DFT results

According to HSE06, Ta₅Nb₃N₈ (Amm2) has an average volume per atom of 10 Å³/atom.